DFT results

According to HSE06 hybrid DFT, HgCd5S4Te2 [P1] has an a-axis length of 4.324 Å, a unit-cell edge length b of 7.504 Å and a lattice constant c of 11.43 Å. According to r2SCAN meta-GGA, In incorporated on the Mg sublattice (next to 8 Mg and 4 Sc) in Sc4Mg5 [I4/mmm] (dopant: In, 20%) has an a-axis length of 9.473 Å, a lattice constant c of 4.609 Å, a mean distance between the dopant and its 12 nearest neighbours of 3.144 Å and a lattice volume change on a per-atom basis of -2.292 %. According to GGA-PBEsol, Fe substituting for Cu in γ-TiCu [P4/nmm] (1 in 16) has an a-axis length of 3.065 Å, a lattice constant c of 5.861 Å, a mean distance between the dopant and its 9 nearest neighbours of 2.569 Å and a lattice volume change on a per-atom basis of -0.409 %. According to r2SCAN meta-GGA, Li substituting for Au in YbAu4 [C2/m] (1 in 24) has an a-axis length of 9.418 Å, a unit-cell edge length b of 4.283 Å, a lattice constant c of 6.666 Å, a mean distance between the dopant and its 12 nearest neighbours of 2.970 Å and a lattice volume change on a per-atom basis of -0.193 %. At the r2SCAN meta-GGA level, Y incorporated on the Ca sublattice in CuCa2O3 [Immm] (sublattice concentration 1/10) shows an a-axis length of 3.235 Å, a unit-cell edge length b of 3.789 Å, a lattice constant c of 12.18 Å, a mean distance between the dopant and its 7 nearest neighbours of 2.372 Å and a lattice volume change on a per-atom basis of 0.389 %. According to r2SCAN meta-GGA, W incorporated on the Nb sublattice in δ′-NbN [P6_3/mmc] (sublattice concentration 1/18) has an a-axis length of 2.962 Å, a lattice constant c of 5.590 Å, a mean distance between the dopant and its 6 nearest neighbours of 2.165 Å and a lattice volume change on a per-atom basis of -0.334 %. According to r2SCAN meta-GGA, Al incorporated on the Ga sublattice in GaTlF6 [R-3] (sublattice concentration 1/4) has an a-axis length of 5.094 Å, a lattice constant c of 14.06 Å, a mean distance between the dopant and its 6 nearest neighbours of 1.813 Å and a lattice volume change on a per-atom basis of -1.145 %. According to r2SCAN meta-GGA, Ni incorporated on the Al sublattice in AlAgSiS4 [I-4] (sublattice concentration 1/5) has an a-axis length of 5.703 Å, a lattice constant c of 9.427 Å, a mean distance between the dopant and its 4 nearest neighbours of 2.220 Å and a lattice volume change on a per-atom basis of -0.617 %.